Calculations on an O atom (bonded to 1 In and 2 Ga; 3.00 Å from the defect) at an O vacancy (charge +2; the missing O was bonded to 2 In and 1 Ga; nearest metals Ga at 1.9 Å, In at 2.4 Å, In at 2.6 Å, Ga at 3.5 Å and Ga at 3.5 Å) in amorphous InGaZnO4 cooled from the melt at 270 K/ps with r2SCAN (remark: such values missed their lab check; a learned potential made the glass) yield an electric quadrupole coupling constant C_Q of the O-17 nucleus of 6.32 MHz and an EFG asymmetry parameter η of 0.40.